Calculated properties

formula & theory & result & expt. \\
\hline
LiI(100) (Fm-3m) on top of FeAs2(101) (Pnnm) & r2SCAN+rVV10 with HSE06 band edges & Ev(LiI) - Ev(FeAs2) -1.86 eV; Ec(LiI) - Ec(FeAs2) 1.78 eV & - \\
Fm-3m LiI(100) on Fm-3m SrS(100) & r2SCAN+rVV10 with HSE06 band edges & Ev(LiI) - Ev(SrS) 0.698 eV; Ec(LiI) - Ec(SrS) 2.25 eV & - \\
LaAlO3(10-14) (R-3c) on top of Si(110) (Fd-3m) & r2SCAN+rVV10 with HSE06 band edges & Ev(LaAlO3) - Ev(Si) -4.40 eV; Ec(LaAlO3) - Ec(Si) -0.275 eV & the interface of LaAlO3 with Si: conduction band offset 2.4 eV (LaAlO3's edge is the higher); the interface of Si with LaAlO3: valence band offset 3.2 eV (in size, film, XPS) \\
NaBr(100) (Fm-3m) on top of GaGeTe(0001) (R-3m) & r2SCAN+rVV10 with HSE06 band edges & Ev(NaBr) - Ev(GaGeTe) -2.20 eV; Ec(NaBr) - Ec(GaGeTe) 2.33 eV & - \\
I-43m Ca4Al6O13(100) on F-43m SiC(100) & r2SCAN+rVV10 with HSE06 band edges & Ev(Ca4Al6O13) - Ev(SiC) -2.57 eV; Ec(Ca4Al6O13) - Ec(SiC) 0.800 eV & - \\
SrO(100) (Fm-3m) on top of MgCl2(0001) (P-3m1) & r2SCAN+rVV10 with HSE06 band edges & Ev(SrO) - Ev(MgCl2) 4.22 eV; Ec(SrO) - Ec(MgCl2) 2.00 eV & - \\
YTaO4(001) (P2/c) on top of LuPO4(110) (I4_1/amd) & r2SCAN+rVV10 with HSE06 band edges & Ev(YTaO4) - Ev(LuPO4) 0.735 eV; Ec(YTaO4) - Ec(LuPO4) -1.92 eV & - \\
Fm-3m NaCl(100) on F-43m AlAs(110), fit 2 & r2SCAN+rVV10 with HSE06 band edges & Ev(NaCl) - Ev(AlAs) -3.46 eV; Ec(NaCl) - Ec(AlAs) 1.24 eV & - \\
SiC(110) (F-43m) on top of GaP(110) (F-43m) & r2SCAN+rVV10 with HSE06 band edges & Ev(SiC) - Ev(GaP) -0.914 eV; Ec(SiC) - Ec(GaP) -0.902 eV & - \\
InSe(0001) (P6_3/mmc) on top of Pb3O4(100) (Pbam), lattice match 2 & r2SCAN+rVV10 with HSE06 band edges & Ev(InSe) - Ev(Pb3O4) 0.789 eV; Ec(InSe) - Ec(Pb3O4) 0.169 eV & - \\
GeO2(01-11) (P3_121) on top of ScAlN2(110) (Pmc2_1) [wurtzite (10-10)], lattice match 3 & r2SCAN+rVV10 with HSE06 band edges & Ev(GeO2) - Ev(ScAlN2) -1.53 eV; Ec(GeO2) - Ec(ScAlN2) -0.305 eV & - \\
SnO2(101) (P4_2/mnm) on top of SiO2(101) (P4_12_12), lattice match 3 & r2SCAN+rVV10 with HSE06 band edges & Ev(SnO2) - Ev(SiO2) 0.396 eV; Ec(SnO2) - Ec(SiO2) -4.31 eV & - \\